Computed values

monoclinic silver chromium thiophosphate (AgCrP₂S₆) in P2/c, monoclinic by DFT (PBE) => maximum local magnetic moment 2.55 μ_B, μ_0M_s 0.00 T, E(lowest non-FM order) − E(FM) -53 meV per magnetic atom
monoclinic STe₂ in C2, monoclinic by r2SCAN+rVV10 => theoretical density 5.31 g cm⁻³, E_coh 2.68 eV atom⁻¹
triclinic F₆Mn₂Ni in P1̄, triclinic by r2SCAN+U => average volume per atom 12 Å³ per atom
orthorhombic Cl₄MgMn in Fdd2, orthorhombic by r2SCAN+U+rVV10 => average volume per atom 22 Å³ per atom
double perovskite Ba₂LiO₆Os by DFT (r2SCAN) => exothermicity of the CO₂ uptake reaction 1.24 eV per molecule, first-step CO₂ uptake by mass 18.6 %
Li3Sc3Nb2C4 in R-3m by DFT (r2SCAN) => maximum local magnetic moment 0.08 μ_B, μ_0M_s 0.05 T, modulus of the electron spin polarization P(EF) 4 %
orthorhombic CsMoNaO₄ in Pna2₁, orthorhombic by r2SCANh => calculated energy band gap 6.0 eV
hexagonal GeLuRu in P6̄2m, hexagonal by DFT (r2SCAN) => theoretical density 11.14 g cm⁻³, formation energy ΔEcp relative to the most competing phases -57 meV/atom, E_coh 5.63 eV atom⁻¹, density of states at the Fermi level 0.27 per eV per atom
monoclinic IrLi₄O₄ in P2/m, monoclinic by DFT (r2SCAN) => theoretical density 5.55 g cm⁻³, formation energy ΔEcp relative to the most competing phases 98 meV/atom, E_coh 4.36 eV atom⁻¹, density of states at the Fermi level 0.22 per eV per atom
orthorhombic As₂Mn₄S in Pmmn, orthorhombic by DFT (r2SCAN) => theoretical density 4.60 g cm⁻³, E_coh 3.67 eV atom⁻¹
monoclinic AsFe₂O₅ in C2/c, monoclinic by r2SCAN+U => maximum local magnetic moment 3.95 μ_B, μ_0M_s 0.00 T, E(lowest non-FM order) − E(FM) -56 meV per magnetic atom
hexagonal CaKSb in P6₃/mmc, hexagonal by r2SCAN+rVV10 => formation energy from the elements -0.9 eV atom⁻¹
trigonal AlNZr₂ in P3̄m1, trigonal by r2SCAN+rVV10 => formation energy from the elements -1.1 eV atom⁻¹
rhombohedral GaLuO₄Zn in R3m, rhombohedral by hybrid DFT (HSE06) => average volume per atom 12 Å³ per atom
orthorhombic Ba₂NiSb₂ in Ibam, orthorhombic by r2SCAN+rVV10 => calculated energy band gap 0.0 eV
orthorhombic LiNi₃O₄ in Immm, orthorhombic by DFT (r2SCAN) => theoretical density 5.90 g cm⁻³, formation energy ΔEcp relative to the most competing phases 4 meV/atom, E_coh 4.72 eV atom⁻¹, density of states at the Fermi level 0.10 per eV per atom
orthorhombic cesium chromium tribromide (CsCrBr₃) in Cmcm, orthorhombic by hybrid DFT (HSE06) => calculated smallest direct gap 2.34 eV
cubic Cs₂F₆TlV in Fm3̄m, cubic by DFT (r2SCAN) (remark: the magnetic order is undecided) => maximum local magnetic moment 1.53 μ_B, μ_0M_s 0.12 T, E(lowest non-FM order) − E(FM) 0.0 meV per magnetic atom
hexagonal AgF₆LuPb in P6̄, hexagonal by DD-r2SCANH with spin-orbit coupling => calculated energy band gap 7.0 eV
orthorhombic Cr₂CsF₆ in Imma, orthorhombic by PBE+U => theoretical density 3.82 g cm⁻³
cubic CsFeGeO₄ in F4̄3m, cubic by r2SCAN+U+rVV10 => net spin moment 0.0 Bohr magnetons per atom
tetragonal Cr₂F₁₂Rb₄Sc in I4₁md, tetragonal by hybrid DFT (HSE06) => calculated smallest direct gap 4.03 eV, theoretical density 3.82 g cm⁻³
monoclinic MnO₃V in Cc, monoclinic by r2SCAN+rVV10 => formation energy from the elements -2.4 eV atom⁻¹
orthorhombic Hg₃Rb₂S₄ in Ibam, orthorhombic by DFT (r2SCAN) => formation energy from the elements -0.7 eV atom⁻¹
YGaTe2 in P-3m1 by hybrid DFT (HSE06) => calculated energy band gap 0.0 eV
orthorhombic Hf₂LiMn₃P₃ in Amm2, orthorhombic by DFT (PBEsol) => maximum local magnetic moment 1.52 μ_B, μ_0M_s 0.17 T, modulus of the electron spin polarization P(EF) 25 %, E(lowest non-FM order) − E(FM) -20 meV per magnetic atom
orthorhombic vanadium(III) fluoride (VF₃) in Imma, orthorhombic by DFT (r2SCAN) => formation energy from the elements -3.2 eV atom⁻¹ [experiment: VF3 (R-3c): formation enthalpy = -319 kcal/mol (298 K)]
rhombohedral Ba₃Fe₂O₉Ru in R3m, rhombohedral by DFT (r2SCAN) => formation energy from the elements -2.2 eV atom⁻¹
tetragonal AlF₆Li₂Na in I4₁/acd, tetragonal by PBE0 => calculated smallest direct gap 10.41 eV, theoretical density 2.67 g cm⁻³, formation energy ΔEcp relative to the most competing phases 17 meV/atom
MnNi3N in Pm-3m by DFT (r2SCAN) => theoretical density 7.66 g cm⁻³, formation energy ΔEcp relative to the most competing phases 96 meV/atom, E_coh 4.54 eV atom⁻¹, density of states at the Fermi level 0.73 per eV per atom
FrCuNpTe3 in P21/m by r2SCAN+rVV10 => theoretical density 6.76 g cm⁻³, formation energy ΔEcp relative to the most competing phases 47 meV/atom, density of states at the Fermi level 0.35 per eV per atom
monoclinic CrLiMnO₃ in C2, monoclinic by r2SCAN+U => theoretical density 4.70 g cm⁻³, formation energy ΔEcp relative to the most competing phases 29 meV/atom